At the LAK level, Si-for-Ti substitution in the TiN(001)/a-HfO$_2$/TiN(001) stack (excess O: 5.2 nm⁻²) (0.9 Å from the outermost electrode layer at interface 1, site with 5 N + 1 O nearest neighbours, areal density 8.6×10¹³ cm⁻²) (remark: one site in one model; the defect moves or rebonds away from this site; includes another atom's leaving its site; only its sign was checked against measurements) shows an electron barrier shift (positive for an increase in effective work function) of -0.40 eV.